Calculated properties

At the r2SCAN+rVV10 level, the band of the symmetric C-H stretch of CH3 bonded to C (3 modes per cell) at the reacting site after the step O-HfCl3* + tBuOH → O-HfCl2(OtBu)* + HCl (earlier: HfCl4 binds at O-H and loses Cl as HCl) on (101) surface of α-cristobalite SiO$_2$ with 4.9 Q³ silanols/nm² (simulation cell of 1.6 nm²) (remark: such values missed their lab check in r2SCAN+rVV10; the product may have lower forms) shows a minimum harmonic wavenumber among the band's modes of 2996 cm⁻¹ and a harmonic vibrational frequency of the band's highest mode of 3024 cm⁻¹.